r2SCAN+rVV10 gives tetragonal BaAu2O4(101) deposited on monoclinic Y2Si2O7(110) a work of separation of 0.97 J/m², a shortest distance across of 2.01 Å and an interface dipole of -2.13 eV.
r2SCAN+rVV10 gives GaSe(0001) [P63/mmc] deposited on monoclinic Te2O5(001) a work of separation of 0.18 J/m², a shortest distance across of 2.86 Å and an interface dipole of -0.01 eV.
r2SCAN+rVV10 predicts that the rutile-structured GeO2(101)–Ta(110) interface (remark: this method failed its lab check) has a work of separation of 3.54 J/m², a work of adhesion (at most twice the metal's surface energy) of 3.54 J/m² and a contact angle of 76 degrees.
r2SCAN+rVV10 predicts that Cu3Au-type HfIr3(111) deposited on L12 ScRh3(111) has a work of separation of 5.29 J/m², a shortest distance across of 2.76 Å and a contact potential of 0.62 eV.
r2SCAN+rVV10 gives hexagonal InN(11-20) deposited on tetragonal ZnSnP2(101) a work of separation of 1.57 J/m², a shortest distance across of 1.75 Å and an interface dipole of -0.48 eV.
r2SCAN+rVV10 gives trigonal CaMg2Bi2(0001) deposited on cubic K2Se(111) a work of separation of 0.53 J/m², a shortest distance across of 2.54 Å and an interface dipole of 1.58 eV.
r2SCAN+rVV10 predicts that Ag(001) on VN(001) (rock salt structure) has a work of separation of 1.34 J/m², a work of adhesion (at most twice the metal's surface energy) of 1.34 J/m², a contact angle of 88 degrees and a spacing of 2.40 Å.
r2SCAN+rVV10 gives tetragonal Mn2Au(001) deposited on trirutile-type MgTa2O6(100) (remark: this method failed a lab check: work of separation) a work of separation of 1.04 J/m².
r2SCAN+rVV10 gives tetragonal ZnGeAs2(110) deposited on pyrochlore-type La2Zr2O7(110) a work of separation of 0.77 J/m², a shortest distance across of 1.85 Å and an interface dipole of 1.74 eV.
r2SCAN+rVV10 predicts that tetragonal La2Pd2O5(110) deposited on monoclinic SrAl4O7(100) has a work of separation of 1.49 J/m², a shortest distance across of 2.32 Å and an interface dipole of 0.44 eV.
r2SCAN+rVV10 gives Im-3m Nb(100) on R-3 CaMgC2O6(10-14) (remark: this method failed a lab check: work of separation) a work of separation of 0.87 J/m².
r2SCAN+rVV10 gives orthorhombic perovskite BaTiO3(100) deposited on trigonal Nd2O2Se(01-11) a work of separation of 1.50 J/m², a shortest distance across of 1.95 Å and an interface dipole of 0.55 eV.
r2SCAN+rVV10 gives the Ni2Si(100)–Os(0001) interface a work of separation of 4.37 J/m², a work of adhesion (at most twice the metal's surface energy) of 4.37 J/m², a contact angle of 79 degrees and a spacing of 1.92 Å.
r2SCAN+rVV10 predicts that tetragonal TiSb2(110) deposited on rhombohedral Ga2O3(01-12) (remark: this method failed a lab check: work of separation) has a work of separation of 1.59 J/m².
r2SCAN+rVV10 predicts that monoclinic LuNbO4(010) deposited on cubic Xe(111) has a work of separation of 0.19 J/m², a shortest distance across of 3.54 Å and an interface dipole of 0.16 eV.
r2SCAN+rVV10 gives Re(0001) on TiSi-ended Ti5Si3(0001) (Mn5Si3 structure) (remark: this method failed its lab check) a work of separation of 5.00 J/m², a work of adhesion (at most twice the metal's surface energy) of 5.00 J/m² and a contact angle of 56 degrees.
r2SCAN+rVV10 predicts that trigonal Ti3O(0001) deposited on tetragonal Pd4Se(100) has a work of separation of 5.40 J/m², a shortest distance across of 2.54 Å and a contact potential of -0.17 eV.
r2SCAN+rVV10 gives cubic ScPd3(100) deposited on orthorhombic Ba2In2O5(100) (remark: this method failed a lab check: work of separation) a work of separation of 2.74 J/m².
r2SCAN+rVV10 predicts that Pm-3m LaMg(100) on Pm-3m BaNbO3(100) has a work of separation of 3.00 J/m², a shortest distance across of 2.63 Å and a contact potential of 0.03 eV.
r2SCAN+rVV10 predicts that Pm-3m SrHg(100) on I4/mmm Pr2O2Te(102) (remark: this method failed a lab check: work of separation) has a work of separation of 0.70 J/m².
r2SCAN+rVV10 predicts that monoclinic ScTaO4(110) deposited on cubic ScNiSb(110) has a work of separation of 1.04 J/m², a shortest distance across of 2.05 Å and an interface dipole of -0.98 eV.
r2SCAN+rVV10 predicts that tetragonal BaZrN2(001) deposited on tetragonal Pb2ZrTiO6(110) [perovskite (100)] has a work of separation of 2.99 J/m², a shortest distance across of 2.03 Å and an interface dipole of -2.65 eV.
r2SCAN+rVV10 gives the K-terminated KMgF3(001)–Ir(111) interface (remark: this method failed a lab check: a work of adhesion's change between two substrates) a work of separation of 0.37 J/m², a work of adhesion (at most twice the metal's surface energy) of 0.37 J/m² and a contact angle of 151 degrees.
r2SCAN+rVV10 gives Fd-3m HfMo2(100) on Pmc21 AlInN2(010) [wurtzite (10-10)] (remark: this method failed a lab check: work of separation) a work of separation of 3.78 J/m².